At the HSE06 level, SnTe [P63mc] shows a calculated direct gap Eg^dir of 0.69 eV. Experiment gives SnTe (Fm-3m) a band gap of 0.18 eV. At the HSE06 level, Be4Si2PN7 [#5] shows a calculated direct gap Eg^dir of 5.00 eV. According to HSE06, Zn2AsCl [#122] has a calculated direct gap Eg^dir of 2.42 eV. According to HSE06, rhombohedral K2Sn2O3 has a calculated direct gap Eg^dir of 1.64 eV. According to HSE06, TaOsZnAl [#216] has a calculated direct gap Eg^dir of 0.89 eV, a mass density of 12.93 g/cc and an energy above the convex hull of competing phases of 131 meV atom⁻¹. According to HSE06, Li2In2AlGe2As [#36] has a calculated direct gap Eg^dir of 0.80 eV. According to HSE06, ordered GaSb0.8P0.2 [#82] has a calculated direct gap Eg^dir of 1.06 eV. At the r²SCAN0 level, K2HoF5 [#62] (remark: 4f levels left out) shows a calculated direct gap Eg^dir of 10.52 eV. At the HSE06 level, Li2CuVS4 [#28] shows a calculated direct gap Eg^dir of 2.30 eV. According to HSE06, Mg11Zn(NO3)2(OH)14F8 [#1] has a calculated direct gap Eg^dir of 4.95 eV. According to HSE06+D3, ZnN2O2F4 [#12] has a calculated direct gap Eg^dir of 3.27 eV, a mass density of 3.08 g/cc and an energy above the convex hull of competing phases of 42 meV atom⁻¹. At the HSE06 level, zinc-blende CdO shows a calculated direct gap Eg^dir of 0.99 eV, a mass density of 6.53 g/cc and an energy above the convex hull of competing phases of 31 meV atom⁻¹. In experiments on CdO (rock salt, Fm-3m), the density is 8.2386 g/cm³ (300 K, X-ray density). In experiments on CdO (rocksalt, Fm-3m), the smallest direct gap is 2.3 eV (optical band gap). According to HSE06, Na2In2Bi2Sb5As [#11] has a calculated direct gap Eg^dir of 0.76 eV. According to HSE06, Ir2Si3S3 [#148] has a calculated direct gap Eg^dir of 2.12 eV. According to HSE06+D3, CuScTe2 [#122] has a calculated direct gap Eg^dir of 2.00 eV, a calculated band gap including spin-orbit coupling of 1.76 eV, a mass density of 5.18 g/cc and an energy above the convex hull of competing phases of 264 meV atom⁻¹. According to HSE06, HfP2O7 [P-1] has a calculated direct gap Eg^dir of 7.39 eV and a calculated band gap including spin-orbit coupling of 7.28 eV. At the HSE06 level, Ba4YBi2TaO12 [#8] shows a calculated direct gap Eg^dir of 2.51 eV. At the r²SCAN level, In4Al3P7 [#119] shows a calculated direct gap Eg^dir of 1.97 eV. At the HSE06+D3 level, HgInAlSe4 [#82] shows a calculated direct gap Eg^dir of 1.92 eV, a mass density of 5.94 g/cc and an energy above the convex hull of competing phases of 7 meV atom⁻¹. According to HSEsol, O2F2 [#5] has a calculated direct gap Eg^dir of 6.66 eV, a mass density of 1.44 g/cc and an energy above the convex hull of competing phases of 35 meV atom⁻¹. Experiment gives O2F2 (solid) a density of 1.912 g/cm³ (108 K, solid state). According to HSE06, Rb4Ge2Sb2OS7I2 [#1] has a calculated direct gap Eg^dir of 2.96 eV. According to HSE06, LaTcO5 [#129] has a calculated direct gap Eg^dir of 3.18 eV and a calculated band gap including spin-orbit coupling of 3.09 eV. At the HSE06 level, SrZnTaN3 [#9] shows a calculated direct gap Eg^dir of 3.98 eV, a calculated band gap including spin-orbit coupling of 3.69 eV, a mass density of 6.76 g/cc and an energy above the convex hull of competing phases of -2 meV atom⁻¹. According to r²SCANh, ScSbS3 [Pnma] has a calculated direct gap Eg^dir of 2.23 eV, a calculated band gap including spin-orbit coupling of 1.95 eV, a mass density of 3.94 g/cc and an energy above the convex hull of competing phases of 48 meV atom⁻¹.